We ran r²SCAN+rVV10//rev-vdW-DF2 on the dissociation of adsorbed CH₂CH₂OH into adsorbed CHCH₂OH and H on Ru(0001) (remark: the same calculation in rev-vdW-DF2 missed its lab check) and found that its energy barrier for the surface reaction from the adsorbed initial state is 0.36 eV.
When the surface step Al(Me-amd)(C₂H₅)* → Al(C₂H₅)* + Me-amd* on the Al/Rh-terminated RhAl(110) surface (Me-amd: N,N'-dimethylacetamidinate) is calculated with rev-vdW-DF2 (remark: this method missed its lab check), the energy barrier for the surface reaction from the adsorbed initial state is 0.38 eV.
When splitting of chemisorbed SiBr₂I into adsorbed SiBrI and a bromine adatom on Si-terminated Mo₃Si(110) is calculated with RPBE//rev-vdW-DF2, the energy barrier for the surface reaction from the adsorbed initial state is 0.28 eV.
When SiBr₃CH₃* dissociation to SiBr₃* and CH₃* on the silicon-terminated (021) surface of C49-phase TiSi₂ (a < c < b setting) is calculated with r²SCAN+rVV10//rev-vdW-DF2 (remark: the same calculation in rev-vdW-DF2 missed its lab check), the energy barrier for the surface reaction from the adsorbed initial state is 1.82 eV and the apparent activation energy relative to the gas-phase reactant is 1.36 eV.
We ran r²SCAN+rVV10//rev-vdW-DF2 on the reaction HCN* → CH* + N* on Mo/N-terminated β-Mo2N(001) (remark: the same calculation in rev-vdW-DF2 missed its lab check) and found that its energy barrier for the surface reaction from the adsorbed initial state is 1.78 eV and its apparent activation energy relative to the gas-phase reactant is -0.78 eV.
When Al(N(CH₃)₂)F₂* → Al(N(CH₃)₂)F* + F* on the Al-terminated Al₃Ti(110) surface is calculated with RPBE//rev-vdW-DF2, the energy barrier for the surface reaction from the adsorbed initial state is 0.58 eV and the apparent activation energy relative to the gas-phase reactant is -0.95 eV.
When the reaction CH3CHCH2N(CH3)CH3* → CH3CHCHN(CH3)CH3* + H* on Ni/Si-terminated NiSi(111) is calculated with r²SCAN+rVV10//rev-vdW-DF2 (remark: the same calculation in rev-vdW-DF2 missed its lab check; the barrier may be too low, as DFT didn't follow the whole path), the energy barrier for the surface reaction from the adsorbed initial state is 1.33 eV.
We ran r²SCAN+rVV10//rev-vdW-DF2 on the step c-[CCHCH₂CH₂CHCHCHCH](ad) → c-[CCHCH₂CHCHCHCHCH](ad) + H(ad) on the Si-terminated (011) facet of IrSi (b < a < c) (remark: the same calculation in rev-vdW-DF2 missed its lab check) and found that its energy barrier for the surface reaction from the adsorbed initial state is 1.18 eV.
We ran RPBE//rev-vdW-DF2 on O elimination from cyclo[C(CH₂CH₃)(O)CHCHCHCH]* to give (EtCp)* + O* on Co(0001) and found that its energy barrier for the surface reaction from the adsorbed initial state is 0.40 eV.
When the reaction CH2CH* → C2H2* + H* on Al/Co-terminated CoAl(110) is calculated with rev-vdW-DF2 (remark: this method missed its lab check), the energy barrier for the surface reaction from the adsorbed initial state is 0.49 eV.
When the reaction Rh(acac)3* → Rh(CH3C(O)CHC(CH2)O)(acac)2* + H* on Rh(111) precovered with 5.1 H per nm² (1.57 nm² cell, acac: acetylacetonate) is calculated with RPBE//rev-vdW-DF2 (remark: the reactant is unbound in this method, so this means little), the energy barrier for the surface reaction from the adsorbed initial state is 0.54 eV.
We ran RPBE//rev-vdW-DF2 on the reaction Al(acac)(CH3)2* → Al(acac)(CH3)* + CH3* on Mo(111) (acac: acetylacetonate) and found that its energy barrier for the surface reaction from the adsorbed initial state is 0.29 eV and its apparent activation energy relative to the gas-phase reactant is -0.64 eV.
When the reaction SiOC(CH3)(CHC(CH3)(O))* → acac* + Si* on Si-terminated MnP-type RhSi(011) (axes b < a < c) (acac: acetylacetonate) is calculated with optB88-vdW//rev-vdW-DF2 (remark: the same calculation in rev-vdW-DF2 missed its lab check), the energy barrier for the surface reaction from the adsorbed initial state is 0.89 eV.
When the reaction cyclo[C(CH2CH3)CH2CH2CHCH]* → EtCpH* + H* on Ni(111) (EtCpH: 1-ethylcyclopentadiene) is calculated with RPBE//rev-vdW-DF2, the energy barrier for the surface reaction from the adsorbed initial state is 0.50 eV.
We ran rev-vdW-DF2 on the dissociation of adsorbed WOI₂ into adsorbed WI₂ and O on W(110) (remark: this method missed its lab check; further bonds break past the saddle) and found that its energy barrier for the surface reaction from the adsorbed initial state is 0.76 eV.
We ran rev-vdW-DF2 on the reaction CH3C(N)(O)N* → CH3C(O)N* + N* on Cu(111) (remark: this method missed its lab check) and found that its energy barrier for the surface reaction from the adsorbed initial state is 0.17 eV.
We ran optB88-vdW//rev-vdW-DF2 on the reaction SiH3CH3* → CH3* + SiH3* on Si-terminated NiSi2(111) (remark: the same calculation in rev-vdW-DF2 missed its lab check) and found that its energy barrier for the surface reaction from the adsorbed initial state is 1.68 eV and its apparent activation energy relative to the gas-phase reactant is 1.33 eV.
We ran rev-vdW-DF2 on the reaction SiCH3* → CH3* + Si* on Ru/Si-terminated CsCl-type RuSi(110) (remark: this method missed its lab check) and found that its energy barrier for the surface reaction from the adsorbed initial state is 1.44 eV.
When the reaction AlH2(Cp)* → AlH(Cp)* + H* on Al/Ir-terminated IrAl(110) is calculated with optB88-vdW//rev-vdW-DF2 (remark: the same calculation in rev-vdW-DF2 missed its lab check; a bond is so stretched that an adsorbate may be little more than its pieces; the saddle has no imaginary mode on a rigid slab), the energy barrier for the surface reaction from the adsorbed initial state is 0.28 eV.
We ran rev-vdW-DF2 on the reaction Ti(N(CH3)2)2Cl2* → Ti(N(CH3)2)2Cl* + Cl* on Al-terminated γ-TiAl(110) (remark: this method missed its lab check) and found that its energy barrier for the surface reaction from the adsorbed initial state is 0.56 eV and its apparent activation energy relative to the gas-phase reactant is -1.76 eV.
When Ta(NH₃)Br₅* isomerization to Ta(HBr)(NH₂)Br₄* on ε-TaN(101̄1) (N termination) is calculated with optB88-vdW//rev-vdW-DF2 (remark: the same calculation in rev-vdW-DF2 missed its lab check; the path may rise further; only an estimate, as no saddle converged; the top lies below the separated reactants or products), the energy barrier for the surface reaction from the adsorbed initial state is 0.21 eV.
When the reaction CO2* → CO* + O* on Al/Ni-terminated NiAl(110) precovered with 4.3 CO per nm² (0.94 nm² cell) is calculated with RPBE//rev-vdW-DF2 (remark: the saddle is mainly another motion than the bond's breaking; the reactant is unbound in this method, so this means little), the energy barrier for the surface reaction from the adsorbed initial state is 0.39 eV.
When Ir(cyclo-CCHCHCHCH)(C₂H₄)₂* → Ir(C₂H₄)₂* + cyclo-CCHCHCHCH* on Ir(111) is calculated with rev-vdW-DF2 (remark: this method missed its lab check; the saddle has no imaginary mode on a rigid slab; the saddle is mainly another motion than the bond's breaking), the energy barrier for the surface reaction from the adsorbed initial state is 0.83 eV.
When the reaction Pt(CH2)(CH3)2(Cp)* → Pt(CH3)2(Cp)* + CH2* on Si-terminated PtSi(011) (axes b < a < c) is calculated with RPBE//rev-vdW-DF2, the energy barrier for the surface reaction from the adsorbed initial state is 1.12 eV.